MgZnSe2 in R3m | PET-MAD-S 1.6 (machine-learned potential) | G$_{H}$ 22.43 GPa | Young's modulus (Voigt–Reuss–Hill average) 58.93 GPa | c$_{11}$ 88.16 GPa | c$_{12}$ 36.64 GPa | c$_{13}$ 31.79 GPa | c$_{33}$ 98.19 GPa